Computed values

| Formula | Space group | measured | Theory | Calculated band gap [eV] |
|---|---|---|---|---|
| thallium tetrathiophosphate | Pnma | band gap = 2.0 eV (from S K emission and absorption edges, error 0.2 eV, X-ray emission and absorption) | hybrid DFT (HSE06) | 2.6 |
| Ba3Bi2Se6 | C2/m | - | hybrid DFT (HSE06) | 1.2 |
| Li2HgSn2F12 | P312 | - | evGW0 | 7.6 |
| Rh2TiAl | I4/mmm | - | DFT (r2SCAN) | 0.0 |
| SrCa2Al6C6 | P-3m1 | - | evGW0 | 1.5 |
| La3GdW6O23F | P1 | - | hybrid DFT (HSE06) | 1.8 |
| CoAlO3 | R3c | - | DD-r2SCANH | 3.8 |
| Ca4Ni3O10 | P21/c | - | hybrid DFT (HSE06) | 2.3 |
| Ba5P3 | Pnma | - | hybrid DFT (HSE06) | 0.0 |
| digallium trisulfide | R-3m | Ga2S3 (Cc): band gap = 2.8 eV | hybrid DFT (HSE06) | 0.9 |
| bismuth tungsten oxide | Pca21 | - | HSEsol | 3.2 |
| RbTl3Cr2V2Cl12 | Pm | - | hybrid DFT (HSE06) | 3.1 |